Computed values

[r²SCAN-D4//ωB97X-D3(BJ)] the gas-phase dissociative ionization e⁻ + HfF4(CO) → HfF3(CO)⁺ + F + 2 e⁻ (remark: not checked against measurements): 0 K thermochemical limit for the reaction = 13.79 eV
[optB88-vdW on rev-vdW-DF2 geometries] bare wurtzite ZnO(10-10), ordered monolayer of the phosphonic acid C4H11O3P (R-PO(OH)2 → RPO3H* + H*, R = butyl, H* on a surface anion), areal density 2.39 nm⁻², 2-molecule supercell (remark: this kind of calculation missed its lab check; such changes were mostly too negative; protons moved, so the layer isn't quite the equation's product): WF shift vs. uncoated substrate (flat-band vacuum-level step) = -0.44 eV